First-principles data

Compound & Case & Theory & Remark & Result \\
\hline
gas-phase ligand exchange Nb((CH3)3CN)(N(CH3)2)3 + AlH3 → NbH((CH3)3CN)(N(CH3)2)2 + AlH2(N(CH3)2) & - & ωB97X-D3(BJ) & - & reacting Nb-N bond length in reactant 1 2.00 Å; Nb–N Mayer bond order in the first reactant (reacting bond) 0.85; atomic charge of Nb in the first reactant from Hirshfeld population analysis 0.78 e; length of the reacting Al–H bond in the second reactant 1.59 Å; Al–H Mayer bond order in the second reactant (reacting bond) 0.95; Hirshfeld charge on Al in the second reactant 0.49 e \\
gas-phase ligand exchange via proton transfer NbCl$_{5}$ + HN(CH$_{3}$)$_{2}$ → Nb(N(CH$_{3}$)$_{2}$)Cl$_{4}$ + HCl & - & ωB97X-D3(BJ) & - & new Nb–N bond length in the first product 1.88 Å; Mayer bond order (MBO) of the newly formed Nb–N bond in the first product 1.28; Nb Hirshfeld charge (first product) 0.76 e; interatomic distance R(H-Cl) of the newly created bond in the second product 1.28 Å; H-Cl Mayer BO (bond formed, product 2) 0.99 \\
gaseous Nb(NtBu) & name: (tert-butylimido)niobium & ωB97X-D3(BJ) & - & internuclear separation R(Nb–N) 1.734 Å \\
gaseous Nb(NtBu)(OH) & name: (tert-butylimido)(hydroxo)niobium & ωB97X-D3(BJ) & a ground state's spin is unsure & internuclear separation R(Nb–N) 1.746 Å; internuclear separation R(Nb–O) 1.919 Å; bond angle ∠(N–Nb–O) 122 deg \\
first transition state in the aqueous cleavage of the Nb-N bond of NbO(OH)2-NHNbO(OH)2 (a cluster model of the oxidised surface of a nitride of Nb) by HCl & 3 further explicit waters, etchant at 1 mol/L, its parts already together, a path on which the metal first binds the new group; at this point: Nb-Cl forms & B3LYP-D4/C-PCM & - & r(Nb–N_leaving) 2.146 Å; magnitude of the imaginary wavenumber 119 cm⁻¹; incipient Nb–Cl bond length 3.283 Å; angle of the bond being formed to the leaving-group bond 71 deg \\
gaseous Nb(NtBu)Br2⁺ & singlet, cation of: dibromo(tert-butylimido)niobium & ωB97X-D3(BJ) & - & internuclear separation R(Nb–N) 1.689 Å; niobium–bromine distance (centre to ligand) 2.371 Å; angle between two Nb–Br bonds 109 deg; bond angle ∠(Br–Nb–N) 104 deg \\
gaseous Nb(NtBu)(OH)2⁺ & singlet, cation of: (tert-butylimido)dihydroxoniobium & ωB97X-D3(BJ) & - & internuclear separation R(Nb–N) 1.706 Å; niobium–oxygen distance (centre to ligand) 1.855 Å; bond angle ∠(N–Nb–O) 107 deg; angle between two Nb–O bonds 111 deg \\
third transition state in the aqueous cleavage of the Nb-N bond of NbO(OH)2-NHNbO(OH)2 (a cluster model of the oxidised surface of a nitride of Nb) by H3PO4 & 3 further explicit waters, etchant at 1 mol/L, a path on which the metal first binds the new group; at this point: Nb-O forms & B3LYP-D4/C-PCM & - & r(Nb–N_leaving) 2.184 Å; magnitude of the imaginary wavenumber 78 cm⁻¹; incipient Nb–O bond length 2.833 Å; angle of the bond being formed to the leaving-group bond 88 deg \\